Simulation summary

CsNa2Mn3As3 [#129] by r²SCAN → largest atomic moment 3.98 μB, magnetisation 0.00 T, size of the spin polarisation at Fermi level 0.0 %, lead of parallel spins over the best other order -381 meV per magnetic atom